Calculated properties

compound, space group, functional, density of states within about 0.4 eV of the Fermi level [states/eV per atom], energy of mixing from Au3Cu and Au3Zn in the Pm-3m structure [meV/atom]
Au12ZnCu3, "Im-3m, cubic", SG4, 0.282, -3.026